crystal; symmetry; system; theory; remark; result
CdMgSSe; No. 31; -; r²SCAN; -; "average high-frequency dielectric constant 4.780; directionally averaged long-wavelength refractive index 2.186"
BaCaN12; No. 6; -; vdW-DF; -; mean atomic volume 15.7 A^3/atom
Ti2ZrRh; P4/mmm; -; HSE; -; calculated band gap 0.00 eV
Pt2AgAu5; No. 139; -3% strain applied along the [110] axis; PET-OMAD-S (machine-learned potential); without LO-TO splitting; highest Γ-point phonon frequency 181 cm-1
Ni4Au; R-3m; at 8 GPa; PBEsol+SOC; -; "near-Fermi-level density of states (DOS, window half-width ≈ 0.2 eV) 1.520 states/eV per atom; highest spin magnetic moment among all atomic sites 0.644 μB; maximum magnitude of the site-projected orbital moment 0.056 μB"
Hf2TeSe; No. 74; -; r2SCAN+D3(BJ); -; "near-Fermi-level density of states (DOS, window half-width ≈ 0.4 eV) 0.579 states/eV per atom; largest normal-mode wavenumber at the simulation cell's Brillouin-zone center 193.9 cm-1; HfTe–HfSe mixing energy (P4/nmm endmembers as reference) 18.84 meV atom⁻¹"
Ag2GaAlO4; No. 82; -; GGA-PBEsol; -; softest optical mode frequency at q = 0 (negative if unstable) 40.23 cm-1
Ag2In2Zr2Te3Se3; No. 6; -; PET-MAD-S 1.6 (machine-learned potential); -; "Voigt–Reuss–Hill shear modulus 13.94 GPa; VRH Young's modulus 36.31 GPa; largest normal-mode wavenumber at the simulation cell's Brillouin-zone center 228.2 cm-1; AgInZrTe3–AgInZrSe3 mixing energy (P21/m endmembers as reference) 24.61 meV atom⁻¹; polycrystalline Poisson's ratio ν (Hill average) 0.303; vL (polycrystal) 2.834 km/s"
SrIn4; No. 139; -; r2SCAN+rVV10; -; ΔHf -0.41 eV/atom
In3GaP2Sb2; No. 5; (100) biaxial strain, ε = +1%; HSE; -; calculated band gap 0.73 eV
Sc3N; No. 167; -; r²SCAN; -; ΔHf -0.97 eV/atom
InGa4P5; Imm2; -; GGA-PBEsol; -; ΔHf -0.36 eV/atom
KHO; Cmc21; -; GGA-PBEsol; without LO-TO splitting; highest Γ-point phonon frequency 3236 cm-1
MgZnSeTe; No. 160; (0001) biaxial strain, ε = -0.8%; PBEsol on HSE06 bands+SOC; -; "electron mobility (directional average, 300 K) 575.7 cm²/Vs; average in-plane electron mobility at 300 K (strain plane) 570.9 cm²/Vs; out-of-plane component of the electron mobility μn under in-plane strain (300 K) 585.2 cm²/Vs; orientation-averaged mobility of holes at 300 K 112.7 cm²/Vs; 300 K average hole mobility in the plane of the applied strain 163.2 cm²/Vs; μh,⊥ (⊥ to strained plane, T = 300 K) 11.78 cm²/Vs"
BNbO4; No. 216; -; AM05; without LO-TO splitting; highest Γ-point phonon frequency 1116 cm-1
Cu2CdGeS2Te2; No. 42; -; GGA-PBEsol; -; mean atomic volume 23.4 A^3/atom
Na2CdSbH; No. 123; -; r²SCAN; -; ΔHf -0.28 eV/atom
FeN4; No. 2; (001) biaxial strain, ε = -2%; r²SCAN; -; "longest N bond length in the first coordination shell 1.481 angstrom; relative change in the (001) interplanar spacing 1.096 %"
MgCd3S3Se; P3m1; +1.2% biaxial strain in the (0001) plane; WC; -; "E_strain 2.031 meV atom⁻¹; half-trace of the in-plane stress tensor (compression negative) 1.022 GPa"
LiInTe2; No. 164; +0.75% strain applied along the [11-20] axis; r2SCAN+rVV10; -; mean atomic volume 26.9 A^3/atom
NiGaGe; No. 129; -; DFT-LDA; -; near-Fermi-level density of states (DOS, window half-width ≈ 0.4 eV) 0.393 states/eV per atom
LaMoNAs; No. 129; fixed LaRuNAs cell; HSE; -; calculated band gap 0.00 eV
WTaCu2; No. 187; fixed TiTaCu2 cell; TM; -; "near-Fermi-level density of states (DOS, window half-width ≈ 0.2 eV) 0.714 states/eV per atom; average vF 4.301 10⁵ m/s"
Ta2PtPd; No. 65; (001) biaxial strain, ε = +1.5%; r²SCAN; -; "cell parameter a 5.698 angstrom; length of lattice vector b 8.318 angstrom; unit-cell parameter c 2.774 angstrom; density 16.76 g/cm³; average nearest-neighbor distance ⟨dNN⟩ 2.774 angstrom; shortest Pt nearest-neighbour distance 2.774 angstrom"